DFT results

Crystal  Case  Functional  Remark  Result
bare Ru(0001)  (cyclopentadienyl)tris(dimethylamido)hafnium adsorbed on a full inhibitor layer of 1-octanethiol (bound by OctSH → C8H17S* + ½ H2; 5.7 per nm²), 1.57 nm² cell  optB88-vdW//r²SCAN+rVV10  not checked against measurements  molecular adsorption energy, E(surface + molecule) − E(surface) − E(molecule) -0.72 eV
adsorbate-free amorphous Al2O3  reaction Ru(dmbd)(CO)3 → Ru(dmbd)(CO)2* + CO (Ru(dmbd)(CO)3 = tricarbonyl(2,3-dimethylbutadiene)ruthenium), cell footprint 1.11 nm²  r²SCAN+rVV10  not checked against measurements; one patch of a glass that a learned potential made  reaction energy from the separated reactants to the adsorbed products -0.23 eV; reaction energy including product desorption, relative to the separated reactants 0.14 eV
amorphous HfO2 surface with an OH density of 6.7 nm⁻²  reaction O-H* + Y(MeCp)3 → O-Y(MeCp)2* + MeCpH (Y(MeCp)3 = tris(methylcyclopentadienyl)yttrium) at a full inhibitor layer of (dimethylamino)trimethylsilane (bound by SiMe3(NMe2) + H* → SiC3H9* + C2H7N; 2.5 per nm²), 1.19 nm² slab cell, gas phase at 10 Pa  transition-state theory on HSE06-D3(BJ)//r²SCAN+rVV10  not checked against measurements; a surface atom is drawn up, over an unknown barrier; one patch of a glass that a learned potential made; with estimated vibrations  activation energy from the local Arrhenius slope for gaseous product desorption at 250 °C 0.57 eV; log10 of the first-order rate constant for desorption of the gaseous product in s⁻¹ at 250 °C 11.6
clean (110) facet of W  reaction [C4H12NSi]* + MoCp2H2 → H* + [C4H12NSi]MoH(C5H5)2* (MoCp2H2 = bis(cyclopentadienyl)dihydridomolybdenum) at a full inhibitor layer of bis(dimethylamino)dimethylsilane (bound by SiMe2(NMe2)2 → SiC4H12N* + C2H6N*; 1.3 per nm²), 1.48 nm² slab cell, gas phase at 10 Pa  transition-state theory on r²SCAN+rVV10  not checked against measurements; from a constrained structure, not a true saddle; other bonds change too; with estimated vibrations  log10 of the net rate per site in s⁻¹ at 150 °C, for this reaction in the absence of competing ones -21.1; log10 of the net rate per site in s⁻¹ at 250 °C, for this reaction in the absence of competing ones -17.2; log10 of the net rate per site in s⁻¹ at 350 °C, for this reaction in the absence of competing ones -14.6
NH2/H-terminated Si(100)-(2×1) (one of each per dimer, all NH2 on the same side of the dimer row)  reaction Si-H* + Ru(tmm)(CO)3 → Si-Ru(CO)3(tmm·H)* (Ru(tmm)(CO)3 = tricarbonyl(trimethylenemethane)ruthenium) at a full inhibitor layer of butanethiol (bound by BuSH + NH2* → C4H9S* + NH3; 3.4 per nm²), cell footprint 1.18 nm²  HSE06-D3(BJ)//r²SCAN+rVV10  not checked against measurements  reaction energy from the separated reactants to the adsorbed products 0.18 eV
SiO2 (amorphous, dried, strained exposed Si, 1.4 free OH/nm²)  bis(cyclopentadienyl)ruthenium adsorbed, cell footprint 1.45 nm²  transition-state theory on ωB97M-V//r²SCAN+rVV10  not checked against measurements; one patch of a glass that a learned potential made; the slab has a lower form  Arrhenius activation energy of molecular desorption at 250 °C 0.73 eV; lg(k_des/s⁻¹), molecular desorption, T = 150 °C 7.6; lg(k_des/s⁻¹), molecular desorption, T = 250 °C 9.3; lg(k_des/s⁻¹), molecular desorption, T = 350 °C 10.4; lg(k_des/s⁻¹), molecular desorption, T = 450 °C 11.2
model Ru native oxide: disordered RuO2 overlayer on Ru(0001), 3.8 OH per nm²  reaction Mo(NtBu)2(NMe2)2 → C12H29MoN4* + H* (by C-H scission; Mo(NtBu)2(NMe2)2 = bis(tert-butylimido)bis(dimethylamido)molybdenum), cell footprint 1.57 nm²  optB88-vdW//r²SCAN+rVV10  not checked against measurements; its electronic state is in doubt; one patch of a glass that a learned potential made  reaction energy before product desorption, relative to the separated reactants, with the surface annealed -2.63 eV
clean (111) facet of Pt  MoCl5 adsorbed on a full inhibitor layer of butanethiol (bound by BuSH → C4H9S* + ½ H2; 5.4 per nm²), less one molecule per cell,, 1.67 nm² slab cell, gas phase at 10 Pa  transition-state theory on optB88-vdW//r²SCAN+rVV10  not checked against measurements; the inhibitors move aside, over an unknown barrier; with estimated vibrations  log₁₀ of the equilibrium fractional surface coverage of the undissociated molecule at 400 °C, reactions excluded -3.5
clean (111) facet of Cu  reaction Ru(tmm)(CO)3 → Ru(tmm)(CO)2* + CO* (Ru(tmm)(CO)3 = tricarbonyl(trimethylenemethane)ruthenium) at a full inhibitor layer of butyl(dimethylamino)dimethylsilane (bound by SiMe2(nBu)(NMe2) → SiC8H20N* + ½ H2; 1.3 per nm²), less one molecule per cell,, 1.48 nm² slab cell, gas phase at 10 Pa  transition-state theory on rev-vdW-DF2//r²SCAN+rVV10  not checked against measurements; with estimated vibrations  Arrhenius activation energy Ea with the adsorbed state as initial state, T = 250 °C 0.52 eV; log10 of the surface reaction rate constant relative to the adsorbed state, k in s⁻¹, T = 250 °C 8.1; log10 of the back-reaction rate constant in s⁻¹ at 250 °C 3.1; log10 of the forward rate per site in s⁻¹ at 250 °C, ignoring the reverse reaction -0.2
clean (100) surface of TiN  reaction Mo(cht)(CO)3 → Mo(cht)(CO)2* + CO* (and then CO leaves to the gas; Mo(cht)(CO)3 = tricarbonyl(cycloheptatriene)molybdenum) at a full inhibitor layer of pyridine (bound by pyridine → C5H4N* + ½ H2; 4.5 per nm²), less one molecule per cell,, cell footprint 1.78 nm²  rev-vdW-DF2//r²SCAN+rVV10  not checked against measurements; a spectator ligand has slipped on or left its metal; an unconfirmed saddle; its electronic state is in doubt  activation barrier from the adsorbed state 1.99 eV
hydroxylated m-ZrO2(-111) surface (4.5 bridging OH/nm²)  reaction O-H* + Zr(NMe2)4 → O-Zr(NMe2)3* + HNMe2 (Zr(NMe2)4 = tetrakis(dimethylamido)zirconium) at a full inhibitor layer of butanethiol (bound by BuSH + OH* → C4H9S* + H2O; 3.0 per nm²), cell footprint 1.33 nm²  ωB97M-V//r²SCAN+rVV10  not checked against measurements; an unconfirmed saddle; other bonds change too; the true top may be higher  ETS relative to the separated reactants -1.31 eV; ΔETS, inhibited minus uninhibited surface, each at its best site 1.40 eV
(0001) face of beta-Si3N4 with a mixed termination of 6.0 Cl and 6.0 NH per square nanometre  reaction HfCl4 → HfCl4 (which only trades Cl with the surface, and is left with no bond to it), cell footprint 1.50 nm²  rev-vdW-DF2//r²SCAN+rVV10  r2SCAN+rVV10 missed its lab check on barriers  activation barrier from the adsorbed state 1.59 eV; ETS relative to the separated reactants 1.30 eV
bare cubic TaN(100), distorted  reaction Hf(NMe2)4 → Hf(NMe2)3* + NMe2* (Hf(NMe2)4 = tetrakis(dimethylamido)hafnium) at a full inhibitor layer of 3-hexyne (bound by hexyne → C6H9* + ½ H2; 3.2 per nm²), less one molecule per cell,, 1.54 nm² slab cell, gas phase at 10 Pa  transition-state theory on r²SCAN+rVV10  not checked against measurements; from a constrained structure, not a true saddle; its electronic state is in doubt; the ideal slab's distortion is peculiar to this cell; the product can fall back, so it assumes a further step that takes 1 s; with estimated vibrations  log10 of the net rate per site in s⁻¹ at 150 °C, for this reaction in the absence of competing ones -20.3; log10 of the net rate per site in s⁻¹ at 250 °C, for this reaction in the absence of competing ones -20.6; log10 of the net rate per site in s⁻¹ at 350 °C, for this reaction in the absence of competing ones -20.9
bare Mo(110)  reaction Al(iBu)3 → Al(iBu)2* + iBu* (Al(iBu)3 = triisobutylaluminium) at a full inhibitor layer of (dimethylamino)trimethylsilane (bound by SiMe3(NMe2) → SiC5H14N* + ½ H2; 2.0 per nm²), less one molecule per cell,, 1.54 nm² cell  r²SCAN+rVV10  -  Bader charge of the reacting Mo atom at the transition state 0.10 e; Bader charge of the reacting Al atom at the transition state 1.75 e; Bader charge of the reacting C atom at the transition state -0.43 e
amorphous Ta2O5 (4.7 OH per nm²) after chemisorption of (ethylcyclopentadienyl)(pyrrolyl)ruthenium as O-Ru(EtCp)* at O-H* sites with release of pyrrole  reaction Ru(EtCp)* + H2 → RuH* + EtCpH, cell footprint 1.27 nm²  r²SCAN+rVV10  one patch of a glass that a learned potential made; the slab has a lower form  Ru–H bond length of the newly formed bond in the product 1.57 Å
amorphous MoO3 surface bearing 4.1 OH groups per square nanometer, a model of the native oxide on Mo metal  reaction O-H* + Ru(EtCp)(dmpd) → O-Ru(EtCp)* + Hdmpd (Ru(EtCp)(dmpd) = (2,4-dimethylpentadienyl)(ethylcyclopentadienyl)ruthenium), cell footprint 1.46 nm²  rev-vdW-DF2//r²SCAN+rVV10  r2SCAN+rVV10 missed its lab check on barriers; from a constrained structure, not a true saddle; one patch of a glass that a learned potential made  ETS relative to the separated reactants -0.48 eV
bare C54-TiSi2(001)  reaction Mo(PhEt)2 → C16H19Mo* + H* (by C-H scission; Mo(PhEt)2 = bis(ethylbenzene)molybdenum), 1.57 nm² cell, gas at 10 Pa  transition-state theory on r²SCAN+rVV10  this method missed its lab check on sticking probabilities; a higher saddle may lie on the way; a structure isn't fully relaxed; crowded by its periodic images; the slab has a lower form  log10 of the reactive sticking probability at 250 °C 0.0
wurtzite-structure (B4) CoO(0001) with 5.7 bridging OH per nm², standing in for the native oxide of cobalt  tricarbonyl(cycloheptatriene)molybdenum adsorbed, cell footprint 1.40 nm²  transition-state theory on optB88-vdW//r²SCAN+rVV10  not checked against measurements; includes a rearrangement of the surface; the adsorbed molecule has a nearly broken bond; this method nearly closes the oxide's gap  Arrhenius activation energy of molecular desorption at 250 °C 1.35 eV; lg(k_des/s⁻¹), molecular desorption, T = 150 °C 1.5; lg(k_des/s⁻¹), molecular desorption, T = 250 °C 4.6; lg(k_des/s⁻¹), molecular desorption, T = 350 °C 6.7; lg(k_des/s⁻¹), molecular desorption, T = 450 °C 8.2
bare Co(0001)  reaction Hf(NMe2)4 → C8H23HfN4* + H* (by C-H scission; Hf(NMe2)4 = tetrakis(dimethylamido)hafnium) at a full inhibitor layer of butylphosphonic acid (bound by BuPO3H2 → PC4H10O3* + ½ H2; 5.4 per nm²), less one molecule per cell,, 1.47 nm² cell  rev-vdW-DF2//r²SCAN+rVV10  not checked against measurements; from a constrained structure, not a true saddle  ETS relative to the separated reactants 3.85 eV; activation barrier from the adsorbed state 4.46 eV
clean (110) facet of Ta  (dimethylamino)trimethylsilane adsorbed, cell footprint 1.23 nm²  rev-vdW-DF2//r²SCAN+rVV10  this method missed its lab check on desorption  molecular adsorption energy, E(surface + molecule) − E(surface) − E(molecule) -0.94 eV
H-terminated Ge(100)-(2×1), one H per surface dimer atom  reaction Ge-H* + SnCl4 → Ge-SnCl3* + HCl, 1.28 nm² slab cell, gas phase at 10 Pa  transition-state theory on r²SCAN+rVV10  this method missed its lab check on sticking probabilities; an approximate top, which may be no true saddle  log10 of the net rate per site in s⁻¹ at 150 °C, for this reaction in the absence of competing ones -7.4; log10 of the net rate per site in s⁻¹ at 250 °C, for this reaction in the absence of competing ones -5.8; log10 of the net rate per site in s⁻¹ at 350 °C, for this reaction in the absence of competing ones -4.7; log10 of the net rate per site in s⁻¹ at 450 °C, for this reaction in the absence of competing ones -3.9